First-principles data

According to r2SCAN+rVV10, LiAlTe2 (space group I-42d) has a maximum phonon wavenumber of 369 cm^-1, an ω$_{LO}$,max at Γ of 359 cm^-1, a mean phonon frequency of 195 cm^-1, a Debye temperature from the mean phonon frequency of 374 K, a widest phononic band gap of 132 cm^-1 and a zero-point energy of 36.3 meV atom⁻¹.